formula	system	theory	remark	log10(k_des/s⁻¹) of the gaseous product at 250 °C
amorphous HfO2 with 6.7 OH/nm²	reaction [C3H7O]* + HfCl4 → Cl* + [C3H7O]HfCl3 at a full inhibitor layer of isopropanol (bound by iPrOH + OH* → C3H7O* + H2O; 5.0 per nm²), lateral cell area 1.19 nm², under 10 Pa of gas	transition-state theory on HSE06-D3(BJ)//r2SCAN+rVV10	not checked against measurements; one patch of a glass that a learned potential made; other bonds change too; with estimated vibrations	12.2